DFT results

With r2SCAN+rVV10, we obtain for vanadium diselenide [C2/m] a formation energy per atom of -0.85 eV per atom. With r2SCAN, we obtain for BaCu5GaP2 [P4/mmm] a formation energy per atom of -0.44 eV per atom.